{"formula": "S7Sn3TeTi", "sg": "No. 156", "case": "Se_S defect (site 2 of 7), site fraction 1/21", "xc": "MS-B86bl", "density of electronic states g(E) within roughly 0.4 eV on either side of the Fermi level [states/eV per atom]": 0.290}
{"formula": "Ag12InSn2", "sg": "No. 87", "xc": "r²SCAN", "density of electronic states g(E) within roughly 0.4 eV on either side of the Fermi level [states/eV per atom]": 0.258, "formation energy referenced to the I4/m phases of Ag4In and Ag4Sn [meV per atom]": -1.603}
{"formula": "AuBa6Pt2", "sg": "No. 162", "case": "Y_Ba defect, site fraction 1/18", "xc": "BEEF-vdW", "density of electronic states g(E) within roughly 0.4 eV on either side of the Fermi level [states/eV per atom]": 0.759}
{"formula": "chromium metal", "sg": "No. 229", "xc": "WC", "density of electronic states g(E) within roughly 0.4 eV on either side of the Fermi level [states/eV per atom]": 0.769}